CoAgTe$_{4}$ (P2/m), at 1.5 gigapascals | HISS | density of states within about 0.2 eV of the Fermi level 0.256 states/eV per atom
Sc2TeSe (R-3m) | PBEsol+SOC | density of states within about 0.2 eV of the Fermi level 0.582 states/eV per atom | mean Fermi velocity 3.187 10⁵ m/s